Computed values

HSE06 with spin–orbit coupling gives Si0.46875Ge0.53125/Si0.59375Ge0.40625 on Si(001) a conduction band offset of Si$_{0.59375}$Ge$_{0.40625}$ with respect to Si$_{0.46875}$Ge$_{0.53125}$ of -0.0522 eV, a valence band offset of Si$_{0.46875}$Ge$_{0.53125}$ with respect to Si$_{0.59375}$Ge$_{0.40625}$ of 0.125 eV, a calculated band gap E$_g$ of Si$_{0.46875}$Ge$_{0.53125}$ of 0.758 eV and a calculated band gap E$_g$ of Si$_{0.59375}$Ge$_{0.40625}$ of 0.831 eV. r²SCAN+rVV10 gives a TiO$_2$ (112) (I4$_1$/amd)/SrMoO$_4$ (001) (I4$_1$/a) junction an interfacial work of separation of 1.31 J/m2, a smallest cross-interface atomic separation of 2.19 Å and an interface dipole potential step ΔV of 1.43 eV. r²SCAN+rVV10 with HSE06 band edges gives the Mg$_4$Nb$_2$O$_9$ (0001) (P$\bar{3}$c1)/K$_2$Pt (111) (Fm$\bar{3}$m) heterojunction a valence band offset of Mg$_4$Nb$_2$O$_9$ with respect to K$_2$Pt of -2.16 eV and a conduction band offset of Mg$_4$Nb$_2$O$_9$ with respect to K$_2$Pt of 1.26 eV. r²SCAN+rVV10 with HSE06 band edges predicts that P42/mnm FeF2(101) on P3121 Te(10-10) has a valence band offset of FeF$_2$ with respect to Te of -1.01 eV and a conduction band offset of FeF$_2$ with respect to Te of 2.28 eV. r²SCAN+rVV10 gives a TiAl (101) (P4/mmm)/La$_2$Si$_2$O$_7$ (100) (P2$_1$/c) junction a smallest cross-interface atomic separation of 1.94 Å and an interface dipole potential step ΔV of 2.60 eV. r²SCAN+rVV10 predicts that an Y$_2$C (0001) (R$\bar{3}$m)/BaAgSb (10$\bar{1}$0) (P6$_3$/mmc) junction, coincidence cell 2 has a smallest cross-interface atomic separation of 2.97 Å and an interface dipole potential step ΔV of 0.473 eV. r2SCAN meta-GGA predicts that the (010) surface of KBaHg6 (space group Amm2) has a work function Φ of 3.0 eV. r²SCAN+rVV10 predicts that a SiC (111)B (F$\bar{4}$3m)/KCuO$_2$ (110) (Cmcm) junction has an interfacial work of separation of 1.59 J/m2, a smallest cross-interface atomic separation of 1.66 Å and an interface dipole potential step ΔV of 2.33 eV. r²SCAN+rVV10 gives a Ti$_3$B$_4$ (001) (Immm)/Cu (111) (Fm$\bar{3}$m) junction an interfacial work of separation of 3.17 J/m2, a smallest cross-interface atomic separation of 2.43 Å and a Φ(Ti$_3$B$_4$) − Φ(Cu) of -1.12 eV. r²SCAN+rVV10 gives Pm-3m HoMg(110) on Pmc21 AlGaN2(100) [wurtzite (11-20)], fit 2 (remark: this method failed a lab check: work of separation) an interfacial work of separation of 2.52 J/m2. r²SCAN+rVV10 with HSE06 band edges predicts that the NaScO$_2$ (0001) (R$\bar{3}$m)/WS$_2$ (0001) (P6$_3$/mmc) heterojunction has a valence band offset of NaScO$_2$ with respect to WS$_2$ of 0.497 eV and a conduction band offset of NaScO$_2$ with respect to WS$_2$ of 4.78 eV. r²SCAN+rVV10 gives a WTe$_2$ (001) (Pmn2$_1$)/Au (111) (Fm$\bar{3}$m) junction an interfacial work of separation of 0.792 J/m2, a smallest cross-interface atomic separation of 2.74 Å and a Φ(WTe$_2$) − Φ(Au) of -0.544 eV.